DFT results

formula & symmetry & case & theory & remark & result & experiment \\
\hline
SnSi3 & R3m & point defect P(Si) (next to 4 Si), substitution level 1/21 & PBE & doubtful: the moment doesn't fit the electron count, so bands are partly filled on this k-mesh & net spin magnetic moment per cell 0.554 Bohr magnetons; maximum local spin moment 0.021 Bohr magnetons & - \\
TiSi2-type titanium digermanide & - & (100) facet, t_film = 3.7 Å & MS2 & doubtful: it includes the strain energy of another functional's geometry & surface formation energy 1.70 J/m2 & - \\
MgF2 & Imma & neutral F vacancy (3-fold site), 24-atom cell, F-rich & PBE & - & E_f 6.60 eV & - \\
PdNi & R-3m & (11-20) facet, t_film = 6.6 Å & PBEsol & - & average nearest-neighbor distance 2.482 Å; vertical distance between the film's topmost and bottommost nuclei 5.346 Å; minimum atomic pair distance r_min 2.371 Å & - \\
PdPtGe & Pm & - & r2SCAN & - & electronic density of states near the Fermi level (within about 0.4 eV) 0.222 states/eV per atom & - \\
CsCrF4 & P-62m & - & r2SCAN & doubtful: it includes the strain energy of another functional's geometry & formation energy -3.15 eV atom⁻¹ & - \\
Na2ZnHfO4 & C2/m & point defect La(Hf), doped with 16.7% lanthanum & PBEsol & - & lattice constant a 10.98 Å; b 3.176 Å; c lattice constant 5.489 Å; mean dopant-site bond length (CN = 6) 2.342 Å; volume change per atom 2.721 % & - \\
Mg4PbP2As2 & P4/mmm & neutral F interstitial, 36-atom cell, from the pure elements & SevenNet-l3i5 (machine-learned potential) & - & E_f -2.28 eV & - \\
HfTa2Nb2C5 & Cm & (010) facet, t_film = 4.5 Å & PBEsol & - & average nearest-neighbor distance 2.146 Å; vertical distance between the film's topmost and bottommost nuclei 2.297 Å; minimum atomic pair distance r_min 2.107 Å & - \\
GeBi2Te4 & R-3m & sheet, 1 layer & vdW-DF-cx & - & calculated band gap 1.08 eV & bulk GeBi2Te4 (R-3m): band gap 0.23 eV \\
Y3C2I & P-3m1 & (11-20) facet, t_film = 7.5 Å & PBE & - & CBM depth below vacuum 2.38 eV & - \\
TiCoBi & F-43m & (110) facet, t_film = 6.3 Å & PBEsol & - & valence band maximum below the vacuum level 4.18 eV & - \\
MoSTe & P-3m1 & 2D sheet, 1 ML & PBE+D3(BJ) & doubtful & CBM depth below vacuum 3.28 eV & - \\
MoWS4 & P-6m2 & vanadium substitutional on Mo, substitution level 1/4 & LDA & - & substitution energy E_sub 0.04 eV & - \\
B20 AlPt & P213 & - & r2SCAN & doubtful & electronic density of states near the Fermi level (within about 0.2 eV) 0.153 states/eV per atom & - \\
Cs4PBr & R-3m & neutral point defect V(Cs) (next to 1 Br, 6 Cs and 3 P), calculated in a cell of 24 atoms & SCAN & - & electronic density of states near the Fermi level (within about 0.4 eV) 0.337 states/eV per atom & - \\
MgHgS2 & P4/mmm & - & r2SCAN & - & atomic volume 19.6 Å³ per atom & - \\
Bi2Sb2Se3TeS2 & Pm & sheet, 2 layers & PBE+D3(BJ) & doubtful & CBM depth below vacuum 4.99 eV & - \\
rhombohedral silver antimony telluride & - & - & r2SCAN & doubtful: it includes the strain energy of another functional's geometry & formation energy -0.10 eV atom⁻¹ & AgSbTe2 (Fm-3m): formation enthalpy -44.5 kJ/mol (298 K, EMF) \\
SrYCoO4 & I4mm & (100) facet, t_film = 7.4 Å & PBEsol & - & average nearest-neighbor distance 2.017 Å; vertical distance between the film's topmost and bottommost nuclei 6.057 Å; minimum atomic pair distance r_min 1.838 Å & - \\
TaSiC2 & P3m1 & - & rSCAN & - & electronic density of states near the Fermi level (within about 0.4 eV) 0.223 states/eV per atom & - \\
Mg3Zn5S8 & Pm & neutral point defect V(Mg) (site 3 of 3), calculated in a cell of 32 atoms & HSE06 & - & calculated largest E_g near the Fermi energy 2.242 eV; calculated HOMO-LUMO gap 0.625 eV; net spin magnetic moment per cell 2 Bohr magnetons; maximum local spin moment 0.395 Bohr magnetons & - \\
PtCuSn2 & Pnnm & - & MACE-MPA-0 (machine-learned potential) & without LO-TO splitting & highest optical phonon frequency at Γ 210 cm-1 & - \\
InGaAl2Sb4 & Cm & (010) surface, 6.6 Å film & PBE+D3 & doubtful: it includes the strain energy of another functional's geometry & surface formation energy 0.67 J/m2 & - \\